Simulation summary

aqueous conversion of [SiO(C2H5O2)(OH)2]⁻ (tetrahedral, singlet, ligand bound by 1 alcohol O, protonated at alcohol O) to [Si(C2H4O2)(OH)3]⁻ (trigonal bipyramidal, singlet, ligand bound by 2 alcohol O), balanced by liquid water; ligand, in any protonation state: ethylene glycol | r2SCAN-D4/SMD//B3LYP-D4 with no outer waters (remark: not checked against measurements) | standard free energy change ΔG° at 25 °C: 2.7 kJ/mol
am-HfO2 with 6.7 F per nm² of surface, reaction HfCl4* → Hf vacancy + HfCl4(g) at a top Hf atom (originally bonded to 5 F and 1 O), 1.19 nm² surface cell | HSE06-D3(BJ)//r2SCAN+rVV10 (remark: not checked against measurements; a state may be metastable; one patch of a glass that a learned potential made; the surface is metastable, as it has a lower form) | desorption energy (E_des) of the etch product: 4.11 eV
reaction [Hf(OH)2(H2O)6]²⁺ + C6H6O2 ⇌ [Hf(C6H5O2)(OH)(H2O)5]²⁺ + 2 H2O in aqueous solution, ligand, in any protonation state: catecholate | PBE0-D3(BJ)/SMD//B3LYP-D4 with 12 explicit outer waters (remark: not checked against measurements, and ωB97M-V/SMD's mean absolute error on binding constants is 1.8 log units) | log K at 25 °C: 4.8
one platinum atom on an unsupported 1H-phase MoS2 monolayer with one sulfur vacancy on the upper side, adatom binding site reached from the lower side | r2SCAN+rVV10 (remark: this method missed its lab check) | signed height from the midplane of the layer, positive above: -2.70 Å
gallium zinc oxide (amorphous, 2 Ga per 1 Zn), Ga atom (neighbours O at 1.83, 1.87, 1.89 and 1.96 Å; nearest metal Zn at 2.76 Å; 1.63 Å from the defect) at an O vacancy (charge +1; the missing O was bonded to 3 Ga; nearest metals Ga at 1.6 Å, Ga at 1.8 Å, Ga at 1.9 Å, Ga at 3.3 Å and Zn at 3.5 Å) | r2SCAN (remark: a learned potential made the glass; it may ionize in a larger cell; this form is never the stable one in HSE06) | spin-up minus spin-down s-electron count in the atomic PAW sphere: 0.024 electrons | p-electron spin moment of the atom within its PAW sphere: 0.024 electrons | d component of the site-projected spin magnetisation (PAW sphere): 0.008 electrons
gaseous Bi(SiH3)3, name: tris(silyl)bismuth | ωB97M-V//ωB97X-D3(BJ) | Si 3p component of the MO hosting the attached electron after geometry relaxation of the anion: 38 % | Bi 6p component of the MO hosting the attached electron after geometry relaxation of the anion: 31 % | Si 3s component of the MO hosting the attached electron after geometry relaxation of the anion: 14 % | H 1s component of the MO hosting the attached electron after geometry relaxation of the anion: 9 % | Bi 6s component of the MO hosting the attached electron after geometry relaxation of the anion: 5 % | excess-electron orbital RMS radius (optimised anion): 2.8 Å
gas-phase dissociative ionization e⁻ + Fe(CO)3(NMe3) → Fe(CO)3⁺ + NMe3 + 2 e⁻ | B2GP-PLYP-D3(BJ)//ωB97X-D3(BJ) (remark: not checked against measurements; spin-contaminated) | thermodynamic energy threshold E_thr at 0 K: 8.35 eV
adsorbate-free Ru(0001), surface Ru atom (bonded to 9 Ru, and to C of the adsorbate; 0.1 Å above the adsorbate-free surface's top heavy atom) beside intact adsorbed CO, adsorbate coverage of 0.99 per nm² | r2SCAN on r2SCAN+rVV10 geometries | ground-state Bader charge of Ru: 0.06 e | Bader charge of Ru with the core hole (hole charge included): -0.24 e
gaseous InBr3, name: indium tribromide | B2GP-PLYP-D3(BJ)//ωB97X-D3(BJ) (remark: not checked against measurements) | vertical ionization potential: 10.82 eV | adiabatic ionisation energy: 10.15 eV | vertical EA: 1.28 eV | adiabatic electron affinity EA_ad: 2.42 eV | first VDE of the corresponding monoanion: 3.33 eV
the aqueous cleavage of the Ge-O bond of Ge(OH)2F-OSiH3 (a cluster model of SiGe's oxide) by HF, 3 further explicit waters, etchant at 1 mol/L, associative path | ωB97M-V/SMD//B3LYP-D4 (remark: this method missed its lab check) | complexation free energy at 25 °C (reactant complex minus separated reactants): 21.8 kJ/mol | relative Gibbs energy of TS1 (Ge-F bond forming and H transfer, 25 °C, separated reactants taken as zero): 22.9 kJ/mol | Gibbs free energy of the first intermediate (adduct) relative to the separated reactants at 25 °C: -1.0 kJ/mol | G_rel of the second TS (H transfer and Ge–O bond formation, 25 °C, zero at the isolated reactants): 18.8 kJ/mol | ΔG(separated reactants → adduct Int2) at 25 °C: -1.3 kJ/mol | free energy of adduct intermediate IM3 with respect to the isolated reactants at 25 °C: 26.9 kJ/mol
the aqueous cleavage of the Si-O bond of Si(OH)3-OSn(OH)3 (a cluster model of a silicate of Sn) by OH⁻, 3 further explicit waters, etchant at 1 mol/L, associative path | r2SCAN-D4/SMD//B3LYP-D4 (remark: this method missed its lab check; includes the metal's uptake of water; the metal may hold too few waters; forms with a further bridge, which can be much lower, were left out) | complexation free energy at 25 °C (reactant complex minus separated reactants): -91.4 kJ/mol | first transition-state Gibbs energy referenced to infinitely separated reactants (silicon–oxygen bond formation and 2 hydrogen transfers, 25 °C): -3.6 kJ/mol | ΔGIM relative to the sum of the isolated reactants (adduct intermediate, T = 25 °C): -39.4 kJ/mol | Gibbs free energy change ΔG on going from the separated reactants to the second TS (Si–O scission) at 25 °C: -35.4 kJ/mol | ΔG of the product complex vs. separated reactants (25 °C): -88.1 kJ/mol
SiMe3Cl adsorbed on hydroxylated monoclinic ZrO2(-111), with 4.5 bridging OH per nm², molecular adsorption, coverage 0.75 nm⁻² | r2SCAN+rVV10 (remark: not checked against measurements; at best metastable, as a reacted form is lower in r2SCAN+rVV10) | adsorption energy (negative if bound): -0.68 eV